HSE06 run on tetragonal MgBeSi2As4 [#82] finished: volume per atom = 21.1 Å³/atom
r2SCAN run on tetragonal Sc2Hf2ZrSi3 [#127] finished: volume per atom = 19.1 Å³/atom
r2SCAN+rVV10 run on orthorhombic La3Bi5O8I4Br4 [#35] finished: volume per atom = 23.3 Å³/atom
r2SCAN+rVV10 run on monoclinic BaSe2 [#15] finished: theoretical density = 4.96 g/cc, E_hull (compound itself excluded from the hull) = 11 meV per atom, energy of cohesion = 4.18 eV/atom; vs lab value: density 4.94 g/cm³ (ThC2 type, X-ray diffraction)